Calculated properties

Compound	Symmetry	Case	Theory	Remark	Result
extra Sr atom in organosilicate glass (SiCOH) with one methyl group to three Si	-	net charge +2, mean of per-cell minimum-energy sites	r²SCAN	the glass is a bond-switching model	Bader charge on the Sr atom 1.71 e; net spin moment 0.0 μB
amorphous In-Ga oxide (In:Ga = 2:1)	-	Ga atom (bonded to 4 O; 2.77 Å from the defect) at an O vacancy with one H 2.6 Å away (charge -1; as H on metal; the missing O was bonded to 3 In and 1 Ga; the metals nearest to the vacant site are In at 1.7 Å, Ga at 2.2 Å, In at 2.2 Å, Ga at 2.5 Å and Ga at 3.5 Å)	r²SCAN	not checked against measurements; a learned potential made the glass; metals trap two of the electrons, and in HSE06 such forms are almost never as stable as charge +1; without the cell's charged background, about 0.2 eV higher per unit of positive charge; with the core hole its sign may differ	Ga 1s XPS binding energy shift (initial-state approximation) referenced to the mean of all Ga sites in the defect-free film 0.03 eV; Ga 1s binding energy shift in the initial-state approximation, relative to the same atom without the defect -0.05 eV
hydrogen interstitial defect in amorphous In-Ga-Zn oxide of metal composition In:Ga:Zn = 1:1:2	-	162-atom supercell, sample 8	r²SCAN + transition-state theory	a learned potential made the glass; the activation energy is too high, to judge by measurements	log10 of the defect diffusivity in cm²/s, charge +1, 100 °C -15.7; log10 of the defect diffusivity in cm²/s, charge +1, 200 °C -12.7; log10 of the defect diffusivity in cm²/s, charge +1, 300 °C -10.8
the aqueous cleavage of the B-N bond of B(NH2)(OH)-NHB(NH2)2 (a cluster model of boron nitride) by water	-	3 further explicit waters, in pure water, associative path	r²SCAN-D4/SMD//B3LYP-D4	this method missed its lab check	Gibbs free energy of activation ΔG‡ at 25 °C for the greatest climb from the reactants or any previously reached minimum 69.2 kJ mol⁻¹; log10 of the per-bond transition state theory rate in s⁻¹ at 25 °C in pure H2O 0.7
monoclinic ZrO2	-	germanium substitutional on zirconium next to a germanium substitutional on zirconium, most stable geometry for each charge state	DD-r²SCAN	not checked against measurements	algebraically smallest eigenvalue of P_ij, the elastic dipole tensor, in the -2 charge state with E_F at the valence-band edge (positive if the crystal expands) -6.6 eV; intermediate principal component of the defect elastic dipole in charge state -2, Fermi energy at the valence-band maximum, positive for a defect that expands the host 7.1 eV; P_1 in the -2 charge state for E_F = E_v (elastic dipole principal values ordered P_1 ≥ P_2 ≥ P_3, positive for dilatation of the crystal) 12.4 eV
cubic BAs	-	arsenic antisite on the boron site next to a beryllium substitutional on boron, charge +1, atom: Be with 4 As at 2.12 to 2.13 Å, part of the defect	r²SCAN ΔSCF	such values missed their lab check, which had only other elements; one k-point can split like atoms by about 0.3 eV	Be 1s binding energy minus that of beryllium substituting for boron in charge state -1 0.91 eV
polar orthorhombic HfO2	Pca21, No. 29	titanium substitutional on hafnium next to a hydrogen interstitial defect, charge +2, spin 1/2, about C1 symmetry, nucleus: Ti with 7 O at 1.89 to 2.43 Å and 1 H at 2.33 Å, part of the defect, 2.07 Å from the atom with the most spin	r²SCAN on HSE06 geometries	not checked against measurements; the electron may be partly the host's own	nuclear quadrupole coupling constant C_Q of ⁴⁷Ti 39.8 MHz
interstitial O near the interface of amorphous Al2O3 on bixbyite In2O3(001)	-	2.7 Å into the amorphous Al2O3 from interface 2, bonded to 1 Al + 1 In + 1 O at charge +2, bonded to 3 Al at charge -2	HSE06	one site in one model; the defect moves or rebonds away from this site; its depth differs with its charge; this method missed its lab check	one third of the trace of the 17O hyperfine tensor A, atom with the most spin, charge state -1 -30.8 MHz
beta-Si3N4	P63/m, No. 176	sodium interstitial defect, 1E20 defects/cc, defect charge +1, free-carrier scattering off	PBEsol (partly with r²SCAN force constants) + T-matrix and Boltzmann transport	the same calculation in r2SCAN missed its lab check on dopants that give free carriers; the defect's scattering is probably a little low; this method makes the pure crystal's conductivity far too high; rough, as an atom is too loosely held to be harmonic	in-plane (⊥ c) lattice thermal conductivity at room temperature 84.7 W/m·K; lattice thermal conductivity along the c axis at room temperature 197 W/m·K
amorphous Ga-Zn oxide (Ga:Zn = 1:1)	-	O atom (bonded to 2 Ga and 1 Zn; to 1 Ga and 2 Zn without the defect; 2.34 Å from the defect) at an O vacancy (charge +2; the missing O was bonded to 2 Ga and 1 Zn; nearest metals Ga at 1.9 Å, Zn at 2.0 Å, Ga at 2.7 Å, Ga at 3.3 Å and Zn at 3.4 Å)	HSE06 on r²SCAN geometries	such values missed their lab check; a learned potential made the glass	¹⁷O quadrupole coupling constant (C_Q) 5.03 MHz
wurtzite AlN	P63mc, No. 186	sulfur substitutional on nitrogen next to a silicon substitutional on aluminum, charge 0, atom: Si with 3 N at 1.81 to 1.82 Å, 2 Al at 2.41 to 2.42 Å and 1 S at 2.50 Å, part of the defect	HSE06 ΔSCF on r²SCAN geometries	such values missed their lab check; the frozen core may make Si's shifts 10 to 20% too large	Si 2p binding energy minus that of silicon substituting for aluminum in charge state +1 -2.40 eV
adsorbate-free W(110)	-	C atom (in CO; bonded to O, and to 4 W of the surface) of the adsorbed product of the step W(CO)5* → W(CO)4* + CO* (earlier: W(CO)6 dissociates at its bond to CO), surface coverage 0.88 nm⁻²	RPBE ΔSCF on r²SCAN+rVV10 geometries	its lab check passed, but had no case like this; the product may have lower forms	BE(C 1s) relative to the Fermi edge with single-line experimental calibration 284.69 eV
amorphous indium zinc oxide with an atomic In:Zn ratio of 1:5	-	Zn atom (bonded to 5 O at 2.02 to 2.27 Å), quenched structure 5, no defects	HSE06 on r²SCAN geometries	such values missed their lab check; a learned potential made the glass	C_Q (e²qQ/h) of ⁶⁷Zn -15.1 MHz
first TS in the In-As bond-breaking reaction of OH⁻(aq) with the InAs model cluster In(OH)2(H2O)-AsH2	-	3 further explicit waters, etchant at 1 mol/L, hydrolysis; at this point: In-As breaks	ωB97M-V/SMD//B3LYP-D4	-	WBI of the In–As bond to the leaving group 0.16; intrinsic atomic orbital (IAO) charge on the In center 1.51 e; IAO charge on the leaving As -0.62 e
amorphous indium gallium oxide with an atomic In:Ga ratio of 1:2	-	Ga atom (neighbours O at 1.85, 1.85, 1.85 and 1.87 Å; nearest metal Ga at 2.94 Å; 2.57 Å from the defect) at an O vacancy (charge +2; the missing O was bonded to 3 Ga; nearest metals Ga at 2.2 Å, Ga at 2.6 Å, Ga at 2.6 Å, Ga at 3.1 Å and Ga at 3.2 Å)	HSE06 on r²SCAN geometries	such values missed their lab check; a learned potential made the glass; includes a lasting rearrangement of the glass	⁷¹Ga quadrupolar coupling constant C_Q 23.1 MHz; electric field gradient asymmetry parameter 0.41
ordered Ga0.875Al0.125As	F-43m, No. 216	titanium substitutional on gallium, ordered alloy, site 24g, 4 × As at ⟨d⟩ = 2.46 Å, defect-favouring growth conditions, Δμ(Ti) = -2.13 eV and Δμ(Ga) = -0.9 eV vs. the elements	r²SCAN with HSE06 band edges	not checked against measurements	E_f(q = +1, E_F = E_VBM) 1.09 eV; E_f(q = 0, E_F = E_VBM) 1.69 eV; E_f(q = -1, E_F = E_VBM) 2.96 eV; E_form (E_F at midgap) 1.69 eV
gas-phase dissociation AlMe2(NHtBu) → AlMe2 + NHtBu	-	-	CCSD(T)//ωB97X-D3(BJ)	not checked against measurements	bond dissociation energy D_0 4.44 eV
B1 MgO	-	fluorine interstitial defect, net charge -1 e	HSE06 (partly with r²SCAN force constants) + T-matrix	not checked against measurements; the defect's scattering is probably a little low; a charged defect's resonance can depend on the cell's size	lowest phonon resonance frequency (sharp or broad resonance) in the scattering phase shifts 2.2 THz
tetragonal SrTiO3	I4/mcm	Pd on Ti's site, charge 0, atom: Sr with 12 O at 2.66 to 2.87 Å and 1 Pd at 3.36 Å, 3.4 Å from the defect	r²SCAN ΔSCF	such values missed their lab check, which had only other elements	Sr 3d core-level shift (CLS) referenced to the ideal bulk crystal 0.05 eV; initial-state contribution to the Sr 3d core-level shift relative to the perfect crystal 0.05 eV; screening contribution to the Sr 3d binding-energy shift with respect to the pristine crystal 0.00 eV
amorphous indium zinc oxide with an atomic In:Zn ratio of 5:1	-	O atom (neighbours In at 2.13 Å (which has 5 O), In at 2.21 Å (5 O), In at 2.22 Å (6 O), In at 2.23 Å (6 O)), pristine, quenched model 7, 1 eV broadening, energies calibrated against the measured ZnO peak	r²SCAN with a full core hole	not checked against measurements; a learned potential made the glass	O K-edge absorption intensity at the top of peak 1 of 3 (as a cross section) 1.22 Mb; O K-edge XANES peak height (absolute cross section, 2nd of 3 peaks) 0.79 Mb; σ_peak (O K-edge XAS, peak 3 of 3) 0.40 Mb
F-covered α-cristobalite SiO2(101), 4.9 F per nm²	-	etch step (*O)SiF3 + F(g) → *O• + SiF4(g) (F• breaking the last Si-O back bond, from the Si side; once the site has reacted with 2 HF), surface unit cell of 1.63 nm²	RPBE//r²SCAN+rVV10	r2SCAN+rVV10 missed its lab check on barriers; a barrierless path may exist; semilocal DFT tends to lower or remove radicals' barriers	intrinsic barrier from the adsorbed state 0.03 eV; transition-state energy relative to the separated reactants 0.07 eV; energy barrier of the back reaction from the adsorbed products 1.33 eV; overall energy barrier, desorption included (largest energy rise from any state to any later state) 0.07 eV
gaseous SMe	-	name: methanethiyl radical	binary-encounter-Bethe (BEB) theory on G0W0 levels//ωB97X-D3(BJ)	not checked against measurements	total EI cross section (70 eV) 7.12 Å²; total EI cross section (100 eV) 6.72 Å²; total EI cross section (200 eV) 5.10 Å²; total EI cross section (500 eV) 2.88 Å²; total EI cross section (1000 eV) 1.72 Å²
niobium silicide (NbSi2)	P6222, No. 180	titanium substitutional on silicon	r²SCAN	-	Bader charge on Ti 1.17 e; atomic magnetic moment of titanium 0 μB; Ω_rel 5.7 Å^3; minimum Ti-Si distance 2.62 Å; minimum Ti-Nb distance 2.69 Å
homogeneous gas-phase protolytic reaction between SiH2Cl2 and PH3 producing PH2SiH2Cl and HCl	-	-	ωB97M-V//ωB97X-D3(BJ)	-	heat of reaction ΔH at 298 K 75.4 kJ mol⁻¹; Gibbs free energy change for the reaction at 100 °C and 1 bar 75.0 kJ mol⁻¹; Gibbs free energy change for the reaction at 200 °C and 1 bar 74.6 kJ mol⁻¹; Gibbs free energy change for the reaction at 300 °C and 1 bar 74.0 kJ mol⁻¹; Gibbs free energy change for the reaction at 400 °C and 1 bar 73.3 kJ mol⁻¹